Simulation summary

formula & space group & theory & remark & ΔH$_{mix}$ relative to Zr$_3$SnO$_8$ (P-43m) and Hf$_3$SnO$_8$ (P-43m) [meV atom⁻¹] \\
\hline
SnZrHf$_2$O$_8$ & P-42m & SCAN & doubtful: it includes the strain energy of another functional's geometry & -0.283 \\